Computed values

Q: What does r2SCAN give for Ba₅O₉Pt₂ (space group P321)?
A: The calculated bandgap is 2.40 eV.

Q: What does r²SCAN+rVV10 give for BiS₃SnTl (space group P2₁/m)?
A: The calculated direct gap Eg^dir is 1.14 eV and the calculated band gap with SOC is 0.72 eV.